We ran AM05 on a neutral missing oxygen atom in t-hafnium oxide (hafnium-rich, 24 atoms/cell) (remark: doubtful: it includes the strain energy of another functional's geometry) and found that its formation energy is 1.07 eV. When the (010) surface of orthorhombic titanium orthosilicate in Cmmm (12.6 Å thick layer) is calculated with HSE03, the electron affinity χ is 6.22 eV.